[B2GP-PLYP-D3(BJ)//ωB97X-D3(BJ)] gaseous CrI3, name: chromium triiodide (remark: not checked against measurements; spin-contaminated): adiabatic ionization potential with rearrangement of the cation = 9.10 eV, adiabatic electron affinity (EA_a) = 3.79 eV
[ωB97M-V//ωB97X-D3(BJ)] gaseous CF3CHFCHF2, name: 1,1,1,2,3,3-hexafluoropropane: adiabatic ionisation potential (AIP) = 11.74 eV
[PBE0-D3(BJ)//ωB97X-D3(BJ)] gaseous ZrI4, name: zirconium tetraiodide (remark: not checked against measurements): adiabatic ionisation potential (AIP) = 9.14 eV, adiabatic electron affinity (EA_a) = 2.10 eV
[PBE0-D3(BJ)//ωB97X-D3(BJ)] gaseous GeCl2(NEtMe), name: dichloro(ethylmethylamido)germanium (remark: not checked against measurements; the ion is at best metastable): adiabatic ionisation potential (AIP) = 7.33 eV